First-principles data

1. Mg3Ag4 (I4/mmm): r²SCAN wavelength of the dip in reflectivity 610 nm, R_min at the reflectivity dip 72 %
2. Pd12PtSb3 (P4/mmm): r²SCAN wavelength of the dip in reflectivity 660 nm, R_min at the reflectivity dip 62 %
3. CaMgCuGa (C2/m): r²SCAN wavelength of the dip in reflectivity 410 nm, R_min at the reflectivity dip 54 %
4. Ag2BrF2 (Immm): r²SCAN wavelength of the dip in reflectivity 390 nm, R_min at the reflectivity dip 3 %
5. Zn8Ga (I4/mmm): r²SCAN wavelength of the dip in reflectivity 450 nm, R_min at the reflectivity dip 75 %
6. InP3 (R-3m): r²SCAN wavelength of the dip in reflectivity 500 nm, R_min at the reflectivity dip 42 %
7. ScPdZnGa (F-43m): r²SCAN wavelength of the dip in reflectivity 440 nm, R_min at the reflectivity dip 34 %
8. SrMgBi2 (I4/mmm): r2SCAN+rVV10 wavelength of the dip in reflectivity 690 nm, R_min at the reflectivity dip 21 %
9. Y4RuCd (F-43m): r²SCAN wavelength of the dip in reflectivity 680 nm, R_min at the reflectivity dip 49 %
10. La2TaIr4Si3 (P-4m2): r²SCAN wavelength of the dip in reflectivity 590 nm, R_min at the reflectivity dip 41 %
11. CaPdCu2Ga4 (R-3m): r²SCAN wavelength of the dip in reflectivity 430 nm, R_min at the reflectivity dip 43 %
12. ScCo2Sb (Fm-3m): r²SCAN wavelength of the dip in reflectivity 410 nm, R_min at the reflectivity dip 46 %
13. Sc4Ni2PdIn (R-3m): r²SCAN wavelength of the dip in reflectivity 400 nm, R_min at the reflectivity dip 37 %
14. SrPd4SbP2 (P4/mmm): r²SCAN wavelength of the dip in reflectivity 510 nm, R_min at the reflectivity dip 30 %
15. gamma′-Fe4N: r²SCAN wavelength of the dip in reflectivity 400 nm, R_min at the reflectivity dip 43 %
16. MoMnIrSi (F-43m): r²SCAN wavelength of the dip in reflectivity 420 nm, R_min at the reflectivity dip 50 %